- KMnInCl4 (space group #11): r2SCAN+U+rVV10 electron effective mass m* 1.40 m_e